Simulation summary

ωB97M-V/SMD//B3LYP-D4 predicts that the second intermediate in the aqueous cleavage of the Si-Ge bond of Si(OH)2-Ge on an edge of a ten-atom cage cut from silicon and capped with H, as on a (100) face, with Si elsewhere (a cluster model of SiGe) by HF (3 further explicit waters, etchant at 1 mol/L, associative path; at this point: with the bond broken and a new group on the center) has an IAO charge on the central Si atom of 1.62 e, a leaving-germanium IAO charge of -0.47 e and a WBI of the newly formed Si–F bond of 0.62.